Calculated properties

Q: What does LDA give for vacancy-compensated Zn-doped Pca2₁ ZrO2, Zn on 3.12% of cation sites and vacancies on 1.56% of O sites (stress-free, one quasi-random Zr31ZnO63 cell, uniform polarization reversal with oxygen crossing the cation planes, through Pbcm) (remark: the same calculation in r2SCAN+rVV10 missed its lab check; real films switch at far lower fields)?
A: The Ec (intrinsic, max. path slope, forward) is 14.1 MV/cm and the intrinsic coercive field from max. dE/dP along the path, backward switching is 14.1 MV/cm.